sodium chloride (110)/rhombohedral barium titanate (11-20), coincidence cell 2 by r2SCAN+rVV10 → work of separation 0.920 J/m², shortest distance across 2.13 Å, interface dipole -1.08 eV
tungsten(110)–La-terminated X1 oxyorthosilicate-structured lanthanum oxyorthosilicate (010) interface by r2SCAN+rVV10 (remark: this method failed a lab check: a work of adhesion's change between two substrates) → work of separation 1.33 J/m², work of adhesion (at most twice the metal's surface energy) 1.33 J/m², contact angle 131 degrees
FeNi3(110)/calcium oxide (100), coincidence cell 2 by r2SCAN+rVV10 (remark: this method failed a lab check: work of separation) → work of separation 1.89 J/m²
magnesium germanium arsenide (110)/Bi2Al4O9(100) by r2SCAN+rVV10 → work of separation 0.786 J/m², shortest distance across 1.78 Å, interface dipole 1.27 eV